Simulation summary

Ba5GaSi2 (I4/mcm), neutral Ba vacancy (13-fold site), 32-atom cell
functional: r2SCAN
DOS within ~0.4 eV of EF: 0.882 states/eV per atom

NiRhSi₂ (#99), Pt-on-Ni substitution (Pt(Ni)), on 1 of 8 sublattice sites
functional: r2SCAN
cell parameter a: 3.202 Å
c: 4.917 Å
⟨d⟩ from the doped site to its 10 NNs: 2.651 Å
relative change in volume per atom: 1.709 %

ScPtIn2 (I4/mmm), (100) surface, 9.0 Å film
functional: r2SCAN+SOC
remark: doubtful: it includes the strain energy of another functional's geometry
surface energy: 0.9 J m-2

Ta2CN (Cmc21), S substituting for N, 1 in 8
functional: r2SCAN-L
DOS within ~0.4 eV of EF: 0.500 states/eV per atom